Crystal	System	Method	Remark	Segregation energy from substitutional solution in the RuAl bulk (negative when the solute is bound) [eV]
Ti_Al substitution at the CSL Σ9 (221)[11̄0] symmetric tilt boundary in RuAl (CsCl structure)	replacing the most tightly squeezed aluminum atom, one solute atom for every 0.80 nm²	r²SCAN	not checked against measurements	0.33